According to r2SCAN shifted to the HSE06 gap, Rb3Ac3PuO8 (R-3m) has a refractive index extrapolated to infinite wavelength of 1.78, a clamped-ion dielectric permittivity ε(∞) of 3.16, a n(589 nm) of 1.81, a long-wavelength Δn of 0.104, an optical anisotropy Δn (589 nm) of 0.116 and an Abbe's number of 37. At the r2SCAN+rVV10 shifted to the HSE06 gap level, Cs3Nb2S11 (P21/c) shows a refractive index extrapolated to infinite wavelength of 2.29, a clamped-ion dielectric permittivity ε(∞) of 5.22, a n(589 nm) of 2.49, a long-wavelength Δn of 0.117, an optical anisotropy Δn (589 nm) of 0.144 and a direct-transition absorption onset at α = 1 × 10⁴ cm⁻¹ of 2.41 eV. According to r2SCAN shifted to the HSE06 gap, CsNiCuH6 (P312) has a refractive index extrapolated to infinite wavelength of 2.34, a clamped-ion dielectric permittivity ε(∞) of 5.48, a n(589 nm) of 3.57, a long-wavelength Δn of 0.591, an optical anisotropy Δn (589 nm) of 2.111 and a direct-transition absorption onset at α = 1 × 10⁴ cm⁻¹ of 2.08 eV. According to r2SCAN shifted to the HSE06 gap, trigonal Tl$_{2}$RhF$_{6}$ (No. 164) has a refractive index extrapolated to infinite wavelength of 1.92, a clamped-ion dielectric permittivity ε(∞) of 3.68, a n(589 nm) of 2.06, a long-wavelength Δn of 0.012, an optical anisotropy Δn (589 nm) of 0.043 and a direct-transition absorption onset at α = 1 × 10⁴ cm⁻¹ of 1.84 eV. According to r2SCAN+rVV10 shifted to the HSE06 gap, monoclinic BaGeSe$_{3}$ (No. 14) has a refractive index extrapolated to infinite wavelength of 2.51, a clamped-ion dielectric permittivity ε(∞) of 6.32, a n(589 nm) of 2.74, a long-wavelength Δn of 0.247, an optical anisotropy Δn (589 nm) of 0.365 and a direct-transition absorption onset at α = 1 × 10⁴ cm⁻¹ of 2.72 eV. At the r2SCAN+rVV10 shifted to the HSE06 gap level, NaTl2IrCl6 (Fm-3m) shows a refractive index extrapolated to infinite wavelength of 2.00, a clamped-ion dielectric permittivity ε(∞) of 4.01, a n(589 nm) of 2.06, an Abbe's number of 27, a direct-transition absorption onset at α = 1 × 10⁴ cm⁻¹ of 3.46 eV and a calculated absorption onset relative to the band gap of 0.35 eV. At the r2SCAN shifted to the HSE06 gap with spin–orbit coupling level, BaPb(CO3)2 (C2/c) shows a refractive index extrapolated to infinite wavelength of 1.78, a clamped-ion dielectric permittivity ε(∞) of 3.19, a n(589 nm) of 1.82, a long-wavelength Δn of 0.168, an optical anisotropy Δn (589 nm) of 0.181 and an Abbe's number of 36. At the r2SCAN+rVV10 shifted to the HSE06 gap level, CsRbNa2Cl4 (P2/m) shows a refractive index extrapolated to infinite wavelength of 1.60, a clamped-ion dielectric permittivity ε(∞) of 2.55, a n(589 nm) of 1.62, a long-wavelength Δn of 0.009, an optical anisotropy Δn (589 nm) of 0.010 and an Abbe's number of 48.